Compound, Symmetry, Case, Method, Result
orthorhombic TiMo3Se6Te2, Imm2, external pressure of 4 GPa, r²SCAN+D3(BJ), volume 20 Å³ per atom
CuCo2CrO4, C2/m, "+2.4% biaxial strain in the (001) plane, other dimensions held", DFT-PBEsol, mean distance to the nearest neighbour 1.921 Å; shortest distance from Cu to its first shell of neighbours 1.925 Å; longest distance from Cu to its first shell of neighbours 1.925 Å
MnGa2SbO8, Cmmm, at 5 GPa, DFT-PBEsol, density of states within about 0.4 eV of the Fermi level 0.241 states/eV per atom; spin polarisation near the Fermi level 75.55 %; largest spin moment on one atom 1.922 μB
tetragonal Cu2HgTiS4, I-42m, +1.5% [100] uniaxial strain, hybrid DFT (HSE06), lattice constant c 10.67 Å; density 5.114 g/cm³; mean distance to the nearest neighbour 2.324 Å; shortest distance from Hg to its first shell of neighbours 2.557 Å; longest distance from Hg to its first shell of neighbours 2.557 Å; mean transverse strain -0.633 %